Computed values

Crystal; Space group; System; Method; Remark; Result
clean Mo(110); -; "surface Mo atom (bonded to 10 Mo, and to Cl and W of the adsorbate; 0.1 Å above the adsorbate-free surface's top heavy atom) beside intact adsorbed WOCl4, coverage 0.89 per nm²"; r2SCAN on r2SCAN+rVV10 geometries; "partly dissociated, with a bond stretched by over 18%; at best metastable, as a reacted form is lower"; "Q_Bader of Mo (ground state) 0.20 e; Bader charge on Mo in the core-hole state, including the charge of the hole -0.23 e"
clean rutile TiO2(110); -; ordered monolayer of the alcohol C18H38O (R-OH → RO* + H*, R = octadecyl, H* on a surface anion), 2.61 molecules per nm², 1 per cell; rev-vdW-DF2; "not checked against measurements; sensitive to the slab's thickness"; "energy change per molecule on reaction of the gas with the uncoated surface (negative if energy is released) -2.55 eV; grafting energy per unit area from the vapour onto the ungrafted surface (negative = favourable) -6.7 eV/nm²"
zircon (ZrSiO4); -; Re_Zr; r2SCAN; -; "d_min(Re–O), q = -1 2.09 angstrom; off-centre displacement of the Re atom at charge -1 0.38 angstrom; d_min(Re–O), q = -2 2.11 angstrom; off-centre displacement of the Re atom at charge -2 0.62 angstrom; d_min(Re–O), q = -3 2.10 angstrom; off-centre displacement of the Re atom at charge -3 0.77 angstrom"
3C-GaP; -; Cu_Ga, charge 0, spin 1, about C3v symmetry, nucleus: Cu with 4 P at 2.27 to 2.32 Å, part of the defect and with the most spin; PBEsol on HSE06 geometries; sensitive to the k-mesh; Voronoi atomic spin population ρ 0.297 electrons
Rh(CH2CHCH2) adsorbed on Al/Rh-terminated RhAl(110) precovered with 11.9 Al per nm²; -; 1.01 nm² cell; optB88-vdW//rev-vdW-DF2; the same calculation in rev-vdW-DF2 missed its lab check on clean surfaces; ΔE_f (vs. Rh(s), CH4(g), H2(g)) 0.67 eV
first transition state in the aqueous cleavage of the Si-O bond of SiF3-OAl(OH)2(H2O) (a cluster model of a silicate of Al) by HF2⁻; -; "3 further explicit waters, etchant at 1 mol/L, associative path; at this point: Si-F forms"; B3LYP-D4/C-PCM; -; "Si–O(leaving group) distance 1.566 angstrom; magnitude of the unstable-mode frequency 83 cm-1; silicon–fluorine separation along the forming bond 2.432 angstrom; ∠(incoming group···central atom–leaving group) 83 °"
the third transition state in the aqueous cleavage of the Si-N bond of Si(OH)3-NHSiH3 (a cluster model of silicon nitride) by OH⁻; -; "6 further explicit waters, etchant at 1 mol/L, associative path; at this point: Si-N breaks"; ωB97M-V/SMD//B3LYP-D4; -; "Wiberg bond order (WBO) of the silicon–nitrogen bond to the leaving group 0.23; charge of the central Si in Knizia's intrinsic atomic orbital scheme 1.83 e; leaving N atom charge (IAO) -0.96 e"
OH-terminated amorphous Al2O3 (7.2 OH nm⁻²); -; "surface O atom (bonded to Al, and to Ta of the adsorbate; accepting an H bond from O; 0.3 Å below the adsorbate-free surface's top heavy atom) beside reacted Ta(NtBu)(NEt2)3 (turned into C16H41N4Ta (with H2 from the slab, on O)), coverage 0.45 per nm²"; r2SCAN+rVV10; "one small patch, and a learned potential made the glass; the surface is metastable, as it has a lower form; other products may be lower"; "r(O-Al) 1.75 angstrom; O–Ta bond length to the adsorbate 1.97 angstrom; H···acceptor distance of the hydrogen bond accepted from O 2.17 angstrom"
the gas-phase dissociation Co(NH2)(cod) → Co(cod) + NH2; -; cod: 1,5-cyclooctadiene; r2SCAN-D4//ωB97X-D3(BJ); not checked against measurements; bond cleavage energy at 0 K 3.05 eV
GaAs; F-43m; Si_Ga at the Ga core of the perfect 60° dislocation, Burgers vector 1/2⟨110⟩, line along ⟨110⟩, glide plane (111), core structure: glide set, with a 5/7 ring and a single period, one defect per 16.0 Å of line; r2SCAN; -; "shortest interatomic distance to Si at the core in charge state -1 2.34 angstrom; Löwdin charge on Si at the dislocation core in charge state -1 0.13 e; distance of the lowest-energy site from the dislocation core centre, charge state -1 1.0 angstrom; excess Voronoi cell volume in the defect-free core at its preferred segregation site (charge state -1) 16.6 %"
single F atom on free-standing monolayer 1H-WSe2 with two Se vacancies, one per face, as close together as possible; -; -; RPBE-D3(0) on r2SCAN+rVV10 geometries; "r2SCAN+rVV10 missed the one such barrier measured; bonds of the sheet break open; partly strain, at r2SCAN+rVV10's lattice constant"; "energy of the membrane-crossing transition state relative to the separated atom and sheet -1.35 eV; permeation transition-state energy relative to ½ F2 -0.37 eV; saddle-point energy for passage through the sheet, relative to the pristine-sheet adatom 0.32 eV"
interstitial H atom near the interface of an Al2O3 layer on Si(001); -; 3.7 Å into the Si from interface 1, the upper (001) face of Si against Al2O3, bonded to 2 Si at charge +1, bonded to 1 Si at charge -1; r2SCAN; "one site in one model; its depth differs with its charge; the same calculation in HSE06 missed its lab check"; (+1/0) charge transition level above the Si VBM 0.45 eV
gaseous P(OMe); -; name: methoxophosphorus; binary-encounter-Bethe (BEB) theory on G0W0 levels//ωB97X-D3(BJ); not checked against measurements; energy of the electron-impact ionisation cross-section maximum 72 eV
C-type Y2O3; -; Ge_Y–N_O complex, charge +3, spin 1/2, on the Y site with 6 O at a mean 2.28 Å, about C1 symmetry, nucleus: O with 1 N at 1.35 Å and 3 Y at 2.42 to 2.69 Å, 1.35 Å from the atom with the most spin; HSE06; -; "Fermi contact hyperfine coupling a_iso of ¹⁷O -23.6 MHz; ¹⁷O anisotropic hfi parameter (A∥ − a)/2 -41.7 MHz; C_Q(¹⁷O) -11.8 MHz; asymmetry parameter of the electric-field-gradient (EFG) tensor 0.72; Voronoi atomic spin population ρ 0.230 electrons; N_s↑ − N_s↓ in the atom's PAW sphere 0.004 electrons"
(2×1)-reconstructed Si0.5Ge0.5(100) surface with every dimer atom capped by a single Cl; -; one impact of a neutral 15 eV Ar atom, incident along the normal, aimed at a point 0.1 Å from the middle of the widest gap between the top atoms, on a line that passes 1.85 Å from Ge 1.2 Å below the top and 0.23 Å from Ge 2.5 Å below the top, slab at 0 K; r2SCAN molecular dynamics; one trajectory, not a mean; maximum E_recoil over all Cl atoms of the slab 0.28 eV
non-crystalline GeS2; -; reaction S-S + H2 → S-H + H-S of one molecule with one S-S bond, at one 2.06 Å bond picked for a low transition state, for a low product and as typical, with the attacked S bonded to 1 S and 1 Ge, and the leaving S to 1 S and 1 Ge at an angle of 101° to the bond; PBE0-D3(BJ) on r2SCAN+rVV10 geometries; "not checked against measurements; a learned potential made the glass"; energy of the pre-reaction complex relative to the gas-phase molecule and the bare glass -0.15 eV
non-crystalline As2Se3; -; reaction Se-Se + HF → Se-F + H-Se of one molecule with one Se-Se bond, at one 2.33 Å bond picked as typical, with the attacked Se bonded to 1 Se and 1 As, and the leaving Se to 1 Se and 1 As at an angle of 103° to the bond, at the transition state; r2SCAN+rVV10; "a learned potential made the glass; the highest of 2 saddles"; "imaginary vibrational frequency with the remaining glass atoms frozen 55 cm-1; Se–Se distance between the attacked center and the leaving atom 3.31 angstrom; interatomic distance from the attacked Se center to the F of the reacting molecule 2.16 angstrom; r(F_mol···H_transferred) 2.58 angstrom; interatomic distance between the departing Se and the migrating H 1.50 angstrom"
HfZrO4; Pc; F on O's site next to F on O's site, polar orthorhombic phase, Hf and Zr in alternate (001) planes, charge -1, spin 1/2, on the O site with 1 Hf and 2 Zr at a mean 2.11 Å and the O site with 1 Hf and 2 Zr at a mean 2.11 Å, about C1 symmetry, nucleus: Zr with 6 O at 2.09 to 2.55 Å and 1 F at 2.14 Å, 3.31 Å from the atom with the most spin; PBEsol on HSE06 geometries; "hardly checked against measurements for such a metal; this charge is never the stable one; much of the isotropic part may be the PAW potential's error; the isotropic part is numerically unsure by about 3 MHz; the orbital term is left out, and may be large; the isotropic part lacks core polarization"; a_iso(⁹¹Zr) -26.0 MHz
H-terminated Si(100)-(2×1) (one H per dimer atom); -; N atom (bonded to 2 H, and to Si of the surface) of intact adsorbed NH2, coverage 0.85 per nm²; r2SCAN on r2SCAN+rVV10 geometries; "at best metastable, as a reacted form is lower; a bond of the surface opens"; "Q_Bader of N (ground state) -1.60 e; Bader charge on N in the core-hole state, including the charge of the hole -1.51 e; Bader electrons gained by the adsorbate upon core-hole creation (overestimates the charge transfer) 0.25"
parallel bilayer GaSe sliding from the AbbA BccB to the AbbA CaaC configuration; -; at -2% biaxial strain, sites lettered from the bottom, anions in capitals; optB86b-vdW; "not checked against measurements; sensitive to the choice of valence shells"; "shear domain wall energy (Frenkel-Kontorova model) 0.661 eV/nm; tensile DW energy (FK model) 1.087 eV/nm; tensile domain wall thickness in the FK model 7.41 nm"
amorphous InZnO_x (In/Zn = 5/1); -; "O atom (bonded to 4 In; 3.12 Å from the defect) at an O vacancy (charge 0; the missing O was bonded to 1 In and 2 Zn; nearest metals Zn at 1.6 Å, Zn at 1.6 Å, In at 1.8 Å, In at 3.1 Å and In at 3.6 Å)"; HSE06 on r2SCAN geometries; "such values missed their lab check; a learned potential made the glass; the sign means little, as η is near 1"; ¹⁷O quadrupolar coupling constant C_Q -1.76 MHz
the reaction Co(tmeda)Cl2(g) + 2/3 BH3(g) → Co(s) + CH3N(CH3)CHCHN(CH3)CH3(g) + 2/3 BCl3(g) + 2 H2(g); -; tmeda: tetramethylethylenediamine; RPBE//rev-vdW-DF2; this method missed its lab check, putting depositions too far uphill; "electronic reaction energy ΔE_r -0.04 eV; ΔG_rxn (200 °C, each gas at 1 bar) -1.62 eV; ΔG_rxn (300 °C, each gas at 1 bar) -1.88 eV; ΔG_rxn (400 °C, each gas at 1 bar) -2.13 eV"
gas-phase dissociative ionization e⁻ + SiH2(SMe) → SiH2 + SMe⁺ (rearranged) + 2 e⁻; -; -; ωB97M-V//ωB97X-D3(BJ); not checked against measurements; 0 K thermochemical threshold energy 10.46 eV
the aqueous cleavage of the Si-N bond of Si(OH)3-N(SiH3)2 (a cluster model of silicon nitride) by HF with H3O⁺; -; 3 further explicit waters, etchant at 1 mol/L, its parts already together, associative path; r2SCAN-D4/SMD//B3LYP-D4; this method missed its lab check; G(reactant complex) − G(separated reactants) at 25 °C 16.7 kJ mol⁻¹